{"formula": "CH3CNC adsorbed on Ru(0001)", "xc": "rev-vdW-DF2", "remark": "this method missed its lab check", "reaction energy to form it from the gases CH4, NH3 and H2 [eV]": 3.35}
{"formula": "Al adatom on Cu(111)", "xc": "transition-state theory on RPBE with r2SCAN+rVV10's prefactor", "remark": "the same calculation in r2SCAN+rVV10 missed its lab check on barriers; only a scale, as the barrier is under 3 kT", "single-path hopping rate in the most favorable direction at 25 °C [s⁻¹]": 4.7e+11, "single-path hopping rate in the most favorable direction at 100 °C [s⁻¹]": 6.6e+11, "single-path hopping rate in the most favorable direction at 250 °C [s⁻¹]": 9.7e+11, "single-path hopping rate in the most favorable direction at 400 °C [s⁻¹]": 1.2e+12}
{"formula": "the D022 Al3Nb(112) / 2.4 O atoms per nm² / D022 Al3Nb(112) junction", "case": "listed from the bottom up, close-packed rows parallel, the two leads aligned", "xc": "PBEsol + Landauer transport", "remark": "the same calculation in r2SCAN missed its lab check on sharp joins of pure metals; an idealized interface; sensitive to the cell, as the crystal has few channels", "specific resistance [fΩ m²]": 6.14, "mean electron reflection probability [%]": 40.0, "Landauer–Büttiker conductance per unit area [×10¹⁵ S/m²]": 0.06509}
{"formula": "pristine (010) facet of Pnma NiSi (smallest lattice constant b)", "case": "Si atom (bonded to H and 3 Cl, and to Si of the surface) of intact adsorbed SiHCl3, adsorption density 0.89 nm⁻²", "xc": "r2SCAN+rVV10", "remark": "the thin slab distorts; the surface is metastable, as it has a lower form; at best metastable, as a reacted form is lower", "Si–H bond length [Å]": 1.66, "shortest Si-Cl bond distance [Å]": 2.06, "longest Si-Cl bond distance [Å]": 2.34, "Si–Si bond length to the surface [Å]": 2.38, "height above the topmost non-hydrogen atom of the adsorbate-free surface [Å]": 2.0}
{"formula": "amorphous SiO2 with 4.1 OH per nm²", "case": "reaction O-H* + MoCl5 → O-MoCl4* + HCl at a full inhibitor layer of bis(dimethylamino)dimethylsilane (bound by SiMe2(NMe2)2 + H* → SiC4H12N* + C2H7N; 2.1 per nm²), 1.45 nm² cell", "xc": "r2SCAN+rVV10", "remark": "one patch of a glass that a learned potential made; the slab has a lower form", "q_Bader of the reacting Mo atom at the transition state [e]": 2.12, "q_Bader of the reacting Cl atom at the transition state [e]": -0.51}
{"formula": "reaction CClBr2I(g) → CBr2I(g) + Cl(g)", "xc": "ωB97M-V//ωB97X-D3(BJ)", "remark": "not checked against measurements", "dissociation energy at 0 K [eV]": 2.92}
{"formula": "reaction HCOOH(g) → HOCO(g) + H(g)", "case": "parent molecule: formic acid", "xc": "ωB97M-V//ωB97X-D3(BJ)", "remark": "not checked against measurements", "dissociation energy at 0 K [eV]": 4.25}
{"formula": "cubic SrTiO3", "sg": "Pm-3m", "case": "Si on Sr's site, with the pure elements as reservoirs", "xc": "r2SCAN with HSE06 band edges", "remark": "the perfect host is probably unstable at 0 K; not checked against measurements", "energy of defect formation with the Fermi level at the gap centre [eV]": 2.14, "most stable charge state with the Fermi level at midgap [e]": 2}
{"formula": "otherwise H-passivated Si(110) surface", "case": "reaction SiH3* → SiH* + H2(g) (elimination from an adsorbed fragment; the group's H leaves with one of its own H atoms) at two bonded surface atoms (Si-SiH3 and Si-H), 1.25 nm² supercell", "xc": "r2SCAN+rVV10", "remark": "the saddle covers only part of the step", "zero-point correction to the activation barrier [eV]": -0.11}
{"formula": "cubic BAs", "sg": "F-43m", "case": "P_B center", "xc": "DD-RSH-CAM", "E_ZPL (hole capture, initial charge +1) [eV]": 0.90}
{"formula": "single Rh adatom at a step running parallel to the close-packed rows of Rh(100)", "xc": "transition-state theory on r2SCAN+rVV10 with PBEsol's prefactor", "remark": "this method missed its lab check on barriers; the program warned about an electronic state; the slab's magnetism may be an artefact; the prefactor is assumed, and may be tenfold off", "exchange rate per path for step descent at 25 °C [s⁻¹]": 1e-05, "exchange rate per path for step descent at 100 °C [s⁻¹]": 0.033, "exchange rate per path for step descent at 250 °C [s⁻¹]": 320, "exchange rate per path for step descent at 400 °C [s⁻¹]": 52000}
{"formula": "amorphous HfO2 with 6.7 OH per nm², carrying the product of Ru(dmbd)(CO)3 → Ru(dmbd)(CO)2* + CO", "case": "reaction Ru(dmbd)(CO)2* + H2 → RuH(CO)2(dmbd·H)* (and then RuC8H12O2 leaves to the gas), 1.19 nm² cell, gas at 10 Pa", "xc": "transition-state theory on r2SCAN+rVV10", "remark": "not checked against measurements; an upper limit; one patch of a glass that a learned potential made; the precursor's own reaction is doubtful; the saddle may be that of another motion", "common logarithm of the net per-site reaction rate in s⁻¹ at 150 °C, competition from other reactions ignored": -5.4, "common logarithm of the net per-site reaction rate in s⁻¹ at 250 °C, competition from other reactions ignored": -3.3, "common logarithm of the net per-site reaction rate in s⁻¹ at 350 °C, competition from other reactions ignored": -1.9, "common logarithm of the net per-site reaction rate in s⁻¹ at 450 °C, competition from other reactions ignored": -0.8}
{"formula": "amorphous InGaZnO4 with an amorphous HfO2 overlayer", "case": "Ga atom (bonded to 4 O at 1.82 to 1.88 Å; 2.7 Å from the defect's centre; 5.8 Å into the amorphous InGaZnO4 from the interface) at an O vacancy (charge +2; 6.5 Å into the amorphous InGaZnO4 from the interface) in a stack", "xc": "hybrid DFT (HSE06)", "remark": "one small model of the interface", "ground-state IAO charge of Ga [e]": 1.13}
{"formula": "an adlayer of atomic H on Al-terminated γ-TiAl(110)", "case": "1.37 nm² cell", "xc": "RPBE//rev-vdW-DF2", "remark": "not checked against measurements", "integral formation energy per adsorbate at 0.7 nm⁻², referred to gaseous H2 [eV]": -0.40, "integral formation energy per adsorbate at 2.2 nm⁻², referred to gaseous H2 [eV]": -0.41, "integral formation energy per adsorbate at 4.4 nm⁻², referred to gaseous H2 [eV]": -0.39, "integral formation energy per adsorbate at 6.6 nm⁻², referred to gaseous H2 [eV]": -0.33, "integral formation energy per adsorbate at 8.8 nm⁻², referred to gaseous H2 [eV]": -0.26, "integral formation energy per adsorbate at 11.0 nm⁻², referred to gaseous H2 [eV]": -0.24}
{"formula": "gaseous WOI4", "case": "N2 bath gas at 100 Pa, reactant at 10 Pa", "xc": "unimolecular rate theory on PBE0-D3(BJ)", "remark": "the same calculation in ωB97M-V missed its lab check on main-group rates", "lg(k_upper / s⁻¹) at 100 °C, one-step unimolecular decomposition, sum over channels": -1.5, "lg(k_upper / s⁻¹) at 200 °C, one-step unimolecular decomposition, sum over channels": 1.4, "lg(k_upper / s⁻¹) at 300 °C, one-step unimolecular decomposition, sum over channels": 3.0, "lg(k_upper / s⁻¹) at 400 °C, one-step unimolecular decomposition, sum over channels": 4.1, "lower-limit temperature for total one-step unimolecular decomposition at 0.01 s⁻¹ [°C]": 85}
{"formula": "zinc blende GaN with Lu on 25% of the cation sites", "case": "stress-free, one quasi-random Ga36Lu12N48 cell", "xc": "DFT-PBEsol", "remark": "not checked against measurements", "cell parameter a [Å]": 4.644}
{"formula": "gaseous WI5⁺", "case": "singlet, cation of: tungsten pentaiodide", "xc": "r2SCAN-D4//ωB97X-D3(BJ)", "remark": "a ground state's spin is unsure; the ion may have a lower form", "ΔE(singlet → triplet) excluding zero-point energy [eV]": 0.29}
{"formula": "surface-bound CH3Cl on silicon-terminated NiSi2(111)", "xc": "detailed balance with unit sticking on r2SCAN+rVV10//rev-vdW-DF2", "remark": "the same calculation in rev-vdW-DF2 missed its lab check on binding energies", "log10 of the desorption rate constant in s⁻¹ at 200 °C": 12.0, "log10 of the desorption rate constant in s⁻¹ at 300 °C": 12.3, "log10 of the desorption rate constant in s⁻¹ at 400 °C": 12.4}
{"formula": "CCCHCC* fragmentation step giving CHCC* + C2* on a θ-CuAl2(001) slab terminated by Al", "xc": "harmonic transition-state theory on RPBE//rev-vdW-DF2", "log10 k_fwd (s⁻¹) at 200 °C": 1.8, "log10 k_fwd (s⁻¹) at 300 °C": 3.6, "log10 k_fwd (s⁻¹) at 400 °C": 4.9}
{"formula": "NH(a) → H(a) + N(a) step on a hexagonal MoSi2(10-11) slab terminated by Si", "xc": "harmonic transition-state theory on optB88-vdW//rev-vdW-DF2", "remark": "the same calculation in rev-vdW-DF2 missed its lab check on barriers", "log10 k_fwd (s⁻¹) at 200 °C": -0.2, "log10 k_fwd (s⁻¹) at 300 °C": 2.2, "log10 k_fwd (s⁻¹) at 400 °C": 3.8, "base-10 logarithm of the per-site reverse rate constant in s⁻¹ at 300 °C and unit coverages": 5.6}
{"formula": "the reaction Al(C2H5)2Cl* → Al(C2H5)Cl* + C2H5* on Al/Sc-terminated Al3Sc(111)", "xc": "harmonic transition-state theory on RPBE//rev-vdW-DF2", "log10 k_fwd (s⁻¹) at 200 °C": 5.8, "log10 k_fwd (s⁻¹) at 300 °C": 7.0, "log10 k_fwd (s⁻¹) at 400 °C": 7.8, "base-10 logarithm of the per-site reverse rate constant in s⁻¹ at 300 °C and unit coverages": 6.7, "log10 γ at 300 °C, γ = reaction probability per gas-surface collision": -6.6}
{"formula": "diamond-structure Si (Fd-3m) in which Al replaces 1.85% of the atoms (N_Al = 9.2×10²⁰ cm⁻³)", "case": "periodic charge-neutral doping, pristine r2SCAN lattice constants, SOC not included", "xc": "HSE06 on r2SCAN geometries", "remark": "not checked against measurements", "doping shift ΔE_v of the lowest-energy component of the split VB edge [eV]": -0.582, "weight of the lowest split VBM level in the spectral function [%]": 11, "energy of the second-lowest VBM-derived level in the doped crystal relative to the undoped VBM [eV]": 0.208, "VBM spectral weight (second split component from the bottom) [%]": 88}
{"formula": "BN", "sg": "P6_3/mmc", "case": "layered hexagonal structure, in tension along [0001], other stresses relaxed", "xc": "r2SCAN+rVV10", "smallest boron–nitrogen separation at maximum stress between atoms that were neighbours at zero strain [Å]": 1.44, "max. B-N interatomic distance at max. stress (zero-strain neighbor list) [Å]": 1.44}
{"formula": "corundum (Al2O3)", "case": "Mg_Al-H_i pair, charge +2, spin 1, about C1 symmetry, nucleus: O with 3 Al at 1.90 to 1.99 Å, with the most spin", "xc": "DD-PBE0 on HSE06 geometries", "isotropic ¹⁷O hyperfine constant A_iso [MHz]": -31.0, "anisotropic ¹⁷O hyperfine coupling constant b (A∥ = a + 2b) [MHz]": -63.6, "¹⁷O quadrupole coupling constant [MHz]": -13.4, "net unpaired spin inside the atomic Voronoi polyhedron [electrons]": 0.839}